Computed values

CuAu-ordered AlGaAs2, interstitial silicon (Si_i), an ordered alloy, in the growth that favours it most, with chemical potentials relative to the elements of 0 eV for Si by r2SCAN with HSE06 band edges (remark: a lower state may be missing; the guest may have taken a host atom's site; an unsure finite-size correction; not checked against measurements) => formation energy in the +4 charge state with the Fermi level at the valence band maximum 1.88 eV
In3AlAs4 (space group P-43m), interstitial O, an ordered alloy, in the growth that favours it most, with chemical potentials relative to the elements of -4.8 eV for O by r2SCAN+rVV10 with HSE06 band edges (remark: a lower state may be missing; the defect may not keep this charge in a larger cell; not checked against measurements) => formation energy in the +1 charge state with the Fermi level at the valence band maximum 3.42 eV
wurtzite CdS (space group P63mc), P on Cd's site, with chemical potentials relative to the elements of 0 eV for P and 0 eV for Cd by r2SCAN+rVV10 with HSE06 band edges (remark: an unsure finite-size correction; not checked against measurements) => formation energy in the +3 charge state with the Fermi level at the valence band maximum 0.22 eV
monoclinic gallium(III) oxide, magnesium at the gallium position (Mg_Ga), on the 4i site with 6 O neighbours at a mean 2.00 Å, in the growth that favours it most, with chemical potentials relative to the elements of -5.22 eV for Mg and -3.57 eV for Ga by r2SCAN with HSE06 band edges + a polaron self-interaction correction (remark: not checked against measurements) => formation energy in the 0 charge state with the Fermi level at the valence band maximum 1.93 eV